crystal & space group & case & functional & remark & net spin moment [μ_B/atom] \\
\hline
Er$_{3}$Sb$_{2}$Te & P$\bar{3}$m1 & using the Y$_{3}$Sb$_{2}$Te cell parameters & HSE06 hybrid DFT & doubtful: the cell isn't fully relaxed & 1.38 \\